DFT results

* orthorhombic Pb4S3Te in Amm2, neutral vacancy on the lead sublattice (site 1 of 3), relative to the pure elements, supercell of 32 atoms: OFR2 (remark: doubtful: it includes the strain energy of another functional's geometry) defect formation energy 2.47 eV
* tetragonal CsCuC2 in P4_2/mmc, neutral vacancy on the carbon sublattice, relative to the pure elements, supercell of 32 atoms: r²SCAN+D3(BJ)-ATM defect formation energy 3.85 eV